DFT results

GGA-PBEsol predicts that InGaAlSb3 (space group Imm2, no. 44) ((100) plane strained biaxially by +1%) has a lowest optical phonon frequency at Γ (imaginary shown as negative) of 41.50 1/cm.
EAM (force field) predicts that Fe4PtNi3 (space group Cmmm) has a lowest optical phonon frequency at Γ (imaginary shown as negative) of 87.67 1/cm.